First-principles data

compound, space group, case, method, remark, result
Sc2AsSe, R-3m, "(11-20) surface plane, 5.7 Å film", r2SCAN+SOC, -, work function 3.55 eV
In2Ga5P3Sb4, P1, "substitutional Si impurity at the Ga site (Si_Ga) (site 3 of 5), 1 in 15", LDA, doubtful: it includes the strain energy of another functional's geometry, substitution energy 1.16 eV